Calculated properties

vacant oxygen site near the boundary between (11-20)-oriented ZnO and its amorphous Al₂O₃ overlayer, 2.3 Å inside the ZnO layer from interface no. 1, 4-fold Zn coordination / HISS (remark: one site in one model; a metastable level in HSE06; the same calculation in HSE06 missed its lab check) / thermodynamic charge-state transition energy (+2/+1) from the valence band top of ZnO 3.10 eV / thermodynamic charge-state transition energy (+1/0) from the valence band top of ZnO 2.61 eV